Computed values

We ran DFT-PBEsol on MnFe2Ni3 in C2/m, No. 12 (remark: doubtful) and found that its atomic volume is 10.7 Å^3/atom.

When RuAl2(001) surface in I4/mmm, No. 139 (thickness t = 4.2 Å) is calculated with WC (remark: doubtful: it includes the strain energy of another functional's geometry), the surface energy is 1.80 J/m2.

We ran SCAN+rVV10 on BaCaAs2 in P-62m, No. 189 (remark: doubtful: it includes the strain energy of another functional's geometry) and found that its ΔE_mix vs. P-62m CaAs and P-62m BaAs is 33.33 meV/atom.

We ran GW (G₀W₀@r2SCAN) on the neutral tellurium vacancy (V_Te) in Pb5SSe2Te2 in C2/m, No. 12 (30-atom simulation cell) and found that its calculated occupied-unoccupied gap is 0.437 eV.

When Sc3PtZn3Si2(10-10) surface in P-62m, No. 189 (thickness t = 16.9 Å) is calculated with MACE-MPA-0 (machine-learned potential), the surface energy is 1.50 J/m2.

When Fe5Pt5Pd2 in C2/m, No. 12 is calculated with DFT-PBEsol, the atomic volume is 13.7 Å^3/atom.

When a bismuth dopant on a silver site (Bi_Ag) in Ag2HgSnSe4 in Pmn21, No. 31 (1/8 substitution) is calculated with evGW0@r2SCAN, the calculated largest energy gap near the Fermi level is 0.757 eV and the calculated occupied-unoccupied gap is 0.757 eV.

We ran r2SCAN+D3(BJ)-ATM+SOC on a silicon dopant on an arsenic site (Si_As) in Ta4C2SbAs in P-6m2, No. 187 (1/4 substitution) and found that its substitution energy is 0.53 eV.

We ran DFT-r2SCAN on NaLiMnI3Br in P1, No. 1 and found that its E_f is -1.36 eV atom⁻¹.

When a strontium dopant on a niobium site (Sr_Nb) (site 1 of 3) in NbSe2 (niobium(IV) selenide) in P-6m2, No. 187 (1/12 substitution) is calculated with OFR2 (remark: doubtful: it includes the strain energy of another functional's geometry), the substitution energy is 0.44 eV.

We ran optB88-vdW on a tin dopant on an aluminum site (Sn_Al) in MgZr6Al in P4/mmm, No. 123 (1/4 substitution) and found that its electronic DOS in a window of about ±0.4 eV centered on the Fermi energy is 0.993 states/eV per atom.

When Ni4Cu in I4/mmm, No. 139 is calculated with EAM (force field), the second-order elastic constant C44 is 117.5 GPa, the νH is 0.289, the isotropic aggregate VP is 5.556 km/s, the shear sound speed (polycrystalline) is 3.027 km/s and the ΘD (elastic) is 451.0 K.

We ran DFT-HSE06 on AgMnSe2(10-10) surface in P-3m1, No. 164 (thickness t = 13.0 Å) and found that its electronic DOS in a window of about ±0.2 eV centered on the Fermi energy is 0.199 states/eV per atom, its spin polarization around the Fermi energy is 99.84 % and its maximum site-projected spin moment is 4.327 Bohr magnetons.

When B6P2AsSb3 in P3m1, No. 156 is calculated with r2SCANh, the calculated largest energy gap near the Fermi level is 1.035 eV and the calculated occupied-unoccupied gap is 1.035 eV.

When a lead dopant on a bismuth site (Pb_Bi) (9-fold site) in Ba10Bi4O3 in I4/mmm, No. 139 (1/8 substitution) is calculated with DFT-r2SCAN, the unit-cell edge length a is 5.398 Å, the lattice parameter c is 40.62 Å, the average bond length at the dopant site (9 nearest neighbors) is 3.713 Å and the relative change in volume per atom is 0.938 %.

When MoSi3C4 in P1, No. 1 is calculated with GFN1-xTB (tight binding), the electronic DOS in a window of about ±0.4 eV centered on the Fermi energy is 0.371 states/eV per atom.